Calculated properties

1. MnZnF4 in P21/c, (010) surface, 7.2 Å film: SOGGA (remark: not the ground state) net spin moment 0.8 Bohr magnetons per atom
2. Sc₃Mn₂PdGe₃ in #38, neutral Ge-on-Pd antisite (Ge_Pd), cell size N_atoms = 36: DFT (r2SCAN) (remark: not the ground state) density of electronic states g(E) within roughly 0.4 eV on either side of the Fermi level 0.491 states/eV per atom, spin polarization around the Fermi energy -27.17 %, cell spin magnetic moment 28.45 μB, largest on-site spin moment 3.822 μB
3. TeAsI in #11, two-dimensional crystal, 2L: GW (G₀W₀@r²SCAN) computed bandgap energy 1.7 eV
4. PdNi₃Se₆ in #146: hybrid DFT (HSE06) density of electronic states g(E) within roughly 0.4 eV on either side of the Fermi level 0.425 states/eV per atom
5. Sc6MnAs2 in P-62m, neutral H interstitial, 27-atom cell: DFT (PBEsol) density of electronic states g(E) within roughly 0.4 eV on either side of the Fermi level 0.868 states/eV per atom
6. IrPdCuGa in F-43m, (110) surface, 6.3 Å film: DFT (PBEsol) density of electronic states g(E) within roughly 0.2 eV on either side of the Fermi level 0.817 states/eV per atom
7. Y₂ScAg in #123, (110) facet, 4.9 Å thick: SevenNet-0 (machine-learned potential) surface energy γ 0.7 J m-2
8. SrY₂Sn₉ in #123, neutral vacant Sn site (Va_Sn) (site 4 of 4), cell size N_atoms = 24: rSCAN density of electronic states g(E) within roughly 0.4 eV on either side of the Fermi level 0.450 states/eV per atom
9. D019 Ti₃In, Ti-site Mo (Mo_Ti), 1 of 18 replaced: DFT (r2SCAN) substitution energy E_sub 0.2 eV
10. HfZrTiTe6 in Cm: rev-vdW-DF2 atomic volume 29 Å³ per atom
11. GeSb₄Se₇ in #164, Se-site Cl (Cl_Se) (site 3 of 4), 1 of 28 replaced: DFT (LDA) (remark: doubtful) cell spin magnetic moment 0.011 μB, largest on-site spin moment 0.001 μB
12. Mg₃Y₃CuZnGa in #143, neutral Ga interstitial (Gaᵢ), 27-atom supercell, referenced to the pure elements: PET-OMAD-S (machine-learned potential) defect formation energy 0.3 eV
13. Fr2PdBr6 in Fm-3m, (111) surface, 6.2 Å film: DFT (r2SCAN) surface energy γ 0.1 J m-2
14. In3Al3P5Sb in Pm, Mg substituting for In (next to 3 P and 1 Sb), 1 in 6: DFT (r2SCAN) computed E_gap (HOMO-LUMO) 0.000 eV
15. SnS₂ (tin disulfide) in #205: hybrid DFT (HSE06) computed bandgap energy 0.0 eV [measured: SnS2 (berndtite, P-3m1): band gap = 2.1 eV]
16. Ta3Fe in Pm-3n, W substituting for Ta, 1 in 24: r²SCAN+SOC density of electronic states g(E) within roughly 0.4 eV on either side of the Fermi level 0.676 states/eV per atom
17. HfVMo₁₄ in #65, neutral vacant Mo site (Va_Mo) (site 2 of 6), 32-atom supercell, referenced to the pure elements: hybrid DFT (HSE06) (remark: doubtful: it includes the strain energy of another functional's geometry) defect formation energy 4.4 eV
18. AlGaSi2O6 in P31m: LAK atomic volume 12 Å³ per atom
19. Nb₂V₃Ru₃ in #65: PET-OMat-S (machine-learned potential) arithmetic mean of the Voigt and Reuss shear moduli 91.46 GPa, Young's modulus (Voigt–Reuss–Hill average) 241.3 GPa, maximum phonon frequency at Γ (simulation cell) 285.8 1/cm, mixing energy relative to V₅Ru₃ and Nb₅Ru₃ in the Cmmm structure 43.86 meV atom⁻¹, ν (Hill average) 0.319, polycrystalline P-wave velocity 6.188 km s⁻¹
20. ZrTeS₄ in #10, two-dimensional crystal, layer number N = 1: optB86b-vdW electron affinity (EA) 4.9 eV
21. Cu₄MnSe₄ in #121, (001) facet, 22.2 Å thick: BLYP (remark: doubtful: it includes the strain energy of another functional's geometry) surface energy γ 0.4 J m-2
22. ScBiS3 in P21/m: DFT (PBEsol) (remark: without LO-TO splitting) highest optical phonon frequency at Γ 340 1/cm
23. HfZrCS in #160, neutral vacant Hf site (Va_Hf), 28-atom supercell, referenced to the pure elements: DFT (PBEsol) defect formation energy 5.4 eV
24. W₃Mo₂S₁₀ in #8: r²SCAN+D3(BJ)-ATM computed bandgap energy 1.1 eV